First-principles data

formula & symmetry & case & method & result \\
\hline
tetragonal AlPd$_2$HfSr & I$\bar{4}$m2 & - & DFT-r2SCAN & calculated density 7.724 g cm⁻³; average nearest-neighbor distance 2.794 Å; cell length a 4.276 Å; lattice constant c 11.90 Å; average of the 4 shortest interatomic distances from the Hf site 2.660 Å \\
tetragonal ordered KIn$_{0.5}$Ga$_{0.5}$S$_2$ & I$\bar{4}$ & - & DFT-PBEsol & heat of formation -0.98 eV atom⁻¹ \\
tetragonal K$_3$VO$_4$ (potassium orthovanadate) & I$\bar{4}$2m & -1% (001) biaxial strain & DFT (LDA) & strain energy per atom 0.453 meV/atom; mean in-plane stress (negative in compression) -0.403 GPa \\
In2Al2PSb3 & P-4m2 & - & DFT (LDA) & electron band mass 0.05 m0 \\